We ran binary-encounter-Bethe (BEB) theory on Hartree-Fock orbitals with an ωB97M-V threshold on gaseous ZrF2Cl (name: chlorodifluorozirconium) (remark: not checked against measurements; Hartree-Fock's electronic state may differ from DFT's) and found that its total electron-impact ionization cross section at 10 eV is 0.206 Å², its total electron-impact ionization cross section at 12 eV is 0.416 Å², its total electron-impact ionization cross section at 15 eV is 1.07 Å², its total electron-impact ionization cross section at 20 eV is 2.70 Å², its total electron-impact ionization cross section at 30 eV is 5.34 Å² and its total electron-impact ionization cross section at 50 eV is 7.69 Å².